diamond cubic Si in Fd-3m, As on Si's site next to interstitial Cl, net spin 0 μB at charge +2 and 1 μB at charge +1
functional: r2SCAN
remark: one charge is never the lowest (negative U); the pair isn't bound at some charges; from an extrapolated curve; such barriers missed their lab check, and real ones can be far lower
classical hole trapping barrier from configuration-coordinate potential energy curves, defect charge +1 before capture: 0.01 eV

bixbyite diindium trioxide, Co_In, on the In site with 6 O neighbours at a mean 2.18 Å, net spin 3 μB at charge +1 and 4 μB at charge 0, in a metastable form at charge +1
functional: HISS
remark: such barriers missed their lab check, and real ones can be far lower
classical electron-capture energy barrier from the crossing of the configuration-coordinate curves, initial charge +1: 0.46 eV
ΔEb for e⁻ capture (Marcus), initial charge state +1: 1.02 eV

A-type lanthanum sesquioxide, Sb_La, net spin 1 μB at charge -1 and 0 μB at charge -2, in a metastable form at charge -2
functional: r2SCAN
remark: one charge is never the lowest (negative U); the host also self-traps holes; such barriers missed their lab check, and real ones can be far lower
classical hole trapping barrier from configuration-coordinate potential energy curves, defect charge -2 before capture: 1.40 eV
Marcus barrier for valence-band hole capture by the -2 charge state: 0.80 eV

baddeleyite (zirconium(IV) oxide), Pd_Zr, net spin 1 μB at charge -1 and 0 μB at charge -2, in a metastable form at charge -1
functional: r2SCAN
remark: the carrier changes its orbital on the way; the host also self-traps holes; from an extrapolated curve; such barriers missed their lab check, and real ones can be far lower
classical hole trapping barrier from configuration-coordinate potential energy curves, defect charge -2 before capture: 0.06 eV

wurtzite GaN in P63mc, Mg on Ga's site next to a vacancy of Ga, net spin 1 μB at charge +1 and 0 μB at charge 0
functional: DD-r2SCAN
remark: the carrier changes its orbital on the way; such barriers missed their lab check, and real ones can be far lower
classical electron-capture energy barrier from the crossing of the configuration-coordinate curves, initial charge +1: 0.98 eV
ΔEb for e⁻ capture (Marcus), initial charge state +1: 1.08 eV
Marcus barrier for valence-band hole capture by the 0 charge state: 0.19 eV

3C-carborundum in F-43m, Fe_Si, net spin 2 μB at charge +2 and 1 μB at charge +1
functional: r2SCAN
remark: the spin is unsure; one charge would lose its carrier to a band; such barriers missed their lab check, and real ones can be far lower
classical hole trapping barrier from configuration-coordinate potential energy curves, defect charge +1 before capture: 0.05 eV
Marcus barrier for valence-band hole capture by the +1 charge state: 0.05 eV

rutile TiO2 in P42/mnm, Ga on Ti's site, net spin 2 μB at charge +1 and 1 μB at charge 0
functional: HISS
remark: depends on the cell's size; from an extrapolated curve; such barriers missed their lab check, and real ones can be far lower
classical electron-capture energy barrier from the crossing of the configuration-coordinate curves, initial charge +1: 0.63 eV
ΔEb for e⁻ capture (Marcus), initial charge state +1: 0.53 eV

ZnTe in F-43m, Cu on Zn's site, net spin 1 μB at charge 0 and 0 μB at charge -1
functional: HSE06
remark: from an extrapolated curve; such barriers missed their lab check, and real ones can be far lower
classical hole trapping barrier from configuration-coordinate potential energy curves, defect charge -1 before capture: 0.06 eV
Marcus barrier for valence-band hole capture by the -1 charge state: 0.04 eV

cubic scandium sesquioxide, Mg_Sc, on the Sc site with 6 O neighbours at a mean 2.12 Å, net spin 2 μB at charge +1 and 1 μB at charge 0
functional: r2SCAN
remark: the same atoms are lower as another defect; one charge would lose its carrier to a band; from an extrapolated curve; such barriers missed their lab check, and real ones can be far lower
classical hole trapping barrier from configuration-coordinate potential energy curves, defect charge 0 before capture: 0.12 eV
Marcus barrier for valence-band hole capture by the 0 charge state: 0.15 eV

tetragonal tin(II) oxide, Vac_O, net spin 0 μB at charge +2 and 1 μB at charge +1
functional: r2SCAN
remark: one charge is never the lowest (negative U); the carrier changes its orbital on the way; such barriers missed their lab check, and real ones can be far lower
classical electron-capture energy barrier from the crossing of the configuration-coordinate curves, initial charge +2: 0.05 eV
classical hole trapping barrier from configuration-coordinate potential energy curves, defect charge +1 before capture: 0.11 eV

beta-Si3N4 in P63/m, C on Si's site next to Ti on Si's site, net spin 0 μB at charge -2 and 1 μB at charge -3, in a metastable form at charge -3
functional: r2SCAN
remark: the spin is unsure; such barriers missed their lab check, and real ones can be far lower
classical electron-capture energy barrier from the crossing of the configuration-coordinate curves, initial charge -2: 0.03 eV
ΔEb for e⁻ capture (Marcus), initial charge state -2: 0.03 eV

zinc-blende indium monophosphide in F-43m, Nb_In, net spin 1 μB at charge +1 and 2 μB at charge 0
functional: DD-r2SCAN
remark: from an extrapolated curve; such barriers missed their lab check, and real ones can be far lower
classical hole trapping barrier from configuration-coordinate potential energy curves, defect charge 0 before capture: 0.43 eV